{"formula": "InGa3P3Sb", "sg": "P3m1", "case": "+1.6% biaxial strain in the (11-20) plane, other dimensions held", "xc": "LDA", "energy relative to the unstrained cell [meV/atom]": 6.178, "mean in-plane stress, positive in tension [GPa]": 2.633}
{"formula": "C₂H₃HgClN", "sg": "P2₁/m, #11", "xc": "r²SCAN", "remark": "doubtful: it includes the strain energy of another functional's geometry", "energy of formation [eV/atom]": 0.02}
{"formula": "ScK₃Cl₆", "sg": "R-3, #148", "case": "uniaxial strain ε = +2.4% along [0001]", "xc": "MACE-MPA-0 (machine-learned potential)", "volume [Å³/atom]": 32.2}
{"formula": "NaK2Cl3", "sg": "I4/mmm", "xc": "r²SCAN", "remark": "without LO-TO splitting", "top optical phonon [cm-1]": 191}
{"formula": "Ga₂Ir₃RuCa₄Si₂", "sg": "Fmm2, #42", "xc": "PET-MAD-S 1.6 (machine-learned potential)", "shear modulus (Hill average) [GPa]": 42.14, "Young's modulus (Hill average) [GPa]": 99.49, "highest zone-centre vibration of the computed cell [cm⁻¹]": 382.6, "energy of mixing from Ca2Ir2GaSi and Ca2Ru2GaSi in the P4mm structure [meV/atom]": -6.168, "Poisson's ratio (Hill average)": 0.180, "longitudinal speed of sound in a polycrystal [km/s]": 3.959}
{"formula": "Al₄La₄SeS", "sg": "C2/m, #12", "xc": "PBEsol+D3(BJ)", "remark": "doubtful: it includes the strain energy of another functional's geometry", "energy of formation [eV/atom]": -1.08}
{"formula": "Nb6PdAu", "sg": "Pm-3", "xc": "optPBE-vdW", "energy of formation [eV/atom]": -0.12}
{"formula": "SnAg₂BeTe₄", "sg": "I-4, #82", "xc": "MACE-MPA-0 (machine-learned potential)", "volume [Å³/atom]": 31.0}
{"formula": "Ag₈Ni", "sg": "I4/mmm, #139", "xc": "PBEsol", "bulk modulus [GPa]": 127}
{"formula": "PdCo₂Mn", "sg": "P4mm, #99", "xc": "PET-OMat-S (machine-learned potential)", "bulk modulus [GPa]": 157}
{"formula": "AuCaSi₃", "sg": "I4mm, #107", "xc": "r2SCAN+SOC", "density of states within about 0.2 eV of the Fermi level [states/eV per atom]": 0.241}
{"formula": "PbMgF₆", "sg": "R-3, #148", "xc": "PBEsol", "calculated smallest direct gap [eV]": 1.959}
{"formula": "ZnMg₅S₂Te₄", "sg": "P3m1, #156", "case": "biaxially strained by +1.2% in the (0001) plane", "xc": "HSE06", "calculated band gap [eV]": 2.54}
{"formula": "Fe3Al", "sg": "Fm-3m", "case": "+1% biaxial strain in the (001) plane", "xc": "MEAM (force field)", "volume [Å³/atom]": 12.1}
{"formula": "W₂S₃O₃", "sg": "C2/m, #12", "xc": "r²SCAN", "density [g/cm³]": 5.026, "mean distance to the nearest neighbour [Å]": 2.005, "lattice constant a [Å]": 8.241, "lattice constant b [Å]": 7.280, "lattice constant c [Å]": 5.639, "β of the conventional cell [°]": 90.80}
{"formula": "MnScNa₂Se₄", "sg": "P2/m, #10", "xc": "PBEsol", "bulk modulus [GPa]": 47}